Computed values

Tetrakis(dimethylamido)hafnium adsorbed on a full inhibitor layer of CF3C2H4SH (bound by CF3C2H4SH + OH* → C3H4SF3* + H2O; 3.3 per nm²) on amorphous HfO2 surface with an OH density of 6.7 nm⁻² (1.19 nm² supercell) was studied in rev-vdW-DF2//r2SCAN+rVV10 (remark: not checked against measurements; one patch of a glass that a learned potential made), where its energy change on adsorption of the intact molecule (negative if bound) equals -0.69 eV.